Simulation summary

r²SCAN+rVV10 run on Pca2₁ HfO₂ with Gd on 12.5% and Nb on 12.5% of the cation sites, stress-free, one quasi-random Hf24Gd4Nb4O64 cell, uniform polarization reversal with oxygen crossing the cation planes, through Pbcm finished: mean distance moved by the anions relative to the cations = 0.698 Å, Z* of an anion averaged over its travel = -2.03 e
r²SCAN+rVV10 run on wz-ZnO with Ti and compensating vacancies on 2.08% and 2.08% of the cation lattice sites, respectively, stress-free, one quasi-random Zn46TiO48 cell, uniform polarization reversal through the layered hexagonal structure finished: mean distance moved by the anions relative to the cations = 1.249 Å, Z* of an anion averaged over its travel = -1.99 e
r²SCAN+rVV10 run on polar orthorhombic (Pca21) HfO2 with Ce on 6.25% of the cation sites, (111) film at -1% biaxial strain, one quasi-random Hf30Ce2O64 cell, uniform polarization reversal with oxygen crossing the cation planes, through Pbcm finished: mean distance moved by the anions relative to the cations = 0.691 Å, Z* of an anion averaged over its travel = -2.05 e
r²SCAN+rVV10 run on Pca2_1 Hf₀.₅Zr₀.₅O₂:(La,Ga) with 3.12% La and 3.12% Ga on the cation sublattice and 1.56% charge-compensating V_O on the O sublattice, stress-free, one quasi-random Hf15Zr15LaGaO63 cell, uniform polarization reversal through the tetragonal structure (remark: the tetragonal structure is distorted) finished: mean distance moved by the anions relative to the cations = 0.521 Å, Z* of an anion averaged over its travel = -1.96 e